Calculated properties

With r2SCAN, we obtain for the (11-20) face of rhombohedral SnPbPo2 (space group R-3m) (9.2 Å thick) an average nearest-neighbor distance of 3.070 Å, a vertical distance between the film's topmost and bottommost nuclei of 7.405 Å and a shortest nearest-neighbor distance of 3.044 Å.
With PBEsol, we obtain for the (110) face of tetragonal Al2NiTi (space group P4/mmm) (8.0 Å thick) an average nearest-neighbor distance of 2.499 Å, a vertical distance between the film's topmost and bottommost nuclei of 6.066 Å and a shortest nearest-neighbor distance of 2.381 Å.
Calculations on a slab model of the (100) surface of IrB (around 8 angstroms thick, outermost iridium swapped out for platinum) with PBEsol yield an average nearest-neighbor distance of 2.048 Å, a thickness between the outermost atoms of 7.213 Å and a nearest-neighbor distance between a substituted site and the rest of the film of 2.088 Å.
Calculations on a slab model of the (100) surface of ScSrP (slab thickness of about 10 Å, indexed in the ordered cell, Sc atoms nearest the surface replaced with Zr) with PBEsol yield an average nearest-neighbor distance of 2.780 Å, a thickness between the outermost atoms of 8.486 Å and a nearest-neighbor distance between a substituted site and the rest of the film of 2.524 Å.
Calculations on the (001) face of orthorhombic Zn6Zr5Y (space group Immm) (14.1 Å thick) with r2SCAN yield an average nearest-neighbor distance of 2.854 Å, a vertical distance between the film's topmost and bottommost nuclei of 12.04 Å and a shortest nearest-neighbor distance of 2.807 Å.
With r2SCAN, we obtain for the (110) face of tetragonal Ni3Ir (space group P4/mmm) (9.2 Å thick) an average nearest-neighbor distance of 2.434 Å, a vertical distance between the film's topmost and bottommost nuclei of 7.431 Å and a shortest nearest-neighbor distance of 2.381 Å.
With r2SCAN, we obtain for the (101) face of tetragonal RhIrTi4 (space group P4/mmm) (11.6 Å thick) an average nearest-neighbor distance of 2.598 Å, a vertical distance between the film's topmost and bottommost nuclei of 10.61 Å and a shortest nearest-neighbor distance of 2.482 Å.
With HSE06, we obtain for the (010) surface of Ca2PbSnO6 (space group P21/c) (5.8 Å film) an average nearest-neighbor distance of 2.062 Å, a vertical distance between the film's topmost and bottommost nuclei of 4.873 Å and a shortest nearest-neighbor distance of 1.943 Å.
With PBEsol, we obtain for the (10-11) face of trigonal Co2Y3 (space group P-3m1) (9.8 Å thick) an average nearest-neighbor distance of 2.698 Å, a vertical distance between the film's topmost and bottommost nuclei of 8.484 Å and a shortest nearest-neighbor distance of 2.624 Å.
With r2SCAN, we obtain for the (001) face of orthorhombic NiSrGe2 (space group Cmcm) (6.3 Å thick) an average nearest-neighbor distance of 2.598 Å, a vertical distance between the film's topmost and bottommost nuclei of 4.417 Å and a shortest nearest-neighbor distance of 2.327 Å.
Calculations on an ultrathin sheet of rhombohedral Y2CI2 (space group R-3m) (thickness of 2 layers) with HSE06+D3 yield an average nearest-neighbor distance of 2.780 Å, a thickness between the outermost atoms of 17.57 Å and an average interlayer spacing of 10.66 Å.
With r2SCAN, we obtain for the (110) face of tetragonal Al3CuCo2 (space group P4/mmm) (4.0 Å thick) an average nearest-neighbor distance of 2.463 Å, a vertical distance between the film's topmost and bottommost nuclei of 2.106 Å and a shortest nearest-neighbor distance of 2.441 Å.
With r2SCAN, we obtain for an ultrathin sheet of GaIn3Te3Se an average nearest-neighbor distance of 2.698 Å, a thickness between the outermost atoms of 5.567 Å, a cell parameter a of 4.192 Å, a b-axis lattice constant of 7.266 Å, a mean nearest-neighbour (NN) distance of selenium for a coordination number of 3 of 2.616 Å and a mean nearest-neighbour (NN) distance of tellurium for a coordination number of 3 of 2.815 Å.
With PBEsol, we obtain for a slab model of the (100) surface of Ni4Co4Mn (slab thickness of about 11 Å, indexed in the ordered cell, Ni atoms nearest the surface replaced with Pt) an average nearest-neighbor distance of 2.398 Å, a thickness between the outermost atoms of 10.19 Å and a nearest-neighbor distance between a substituted site and the rest of the film of 2.416 Å.
Calculations on the (010) face of orthorhombic PdTa4 (space group Fmmm) (9.0 Å thick) with r2SCAN yield an average nearest-neighbor distance of 2.766 Å, a vertical distance between the film's topmost and bottommost nuclei of 6.741 Å and a shortest nearest-neighbor distance of 2.727 Å.
Calculations on the (110) face of monoclinic AuLiS2 (space group C2/m) (12.6 Å thick) with HSE06 yield an average nearest-neighbor distance of 2.281 Å, a vertical distance between the film's topmost and bottommost nuclei of 12.03 Å and a shortest nearest-neighbor distance of 2.158 Å.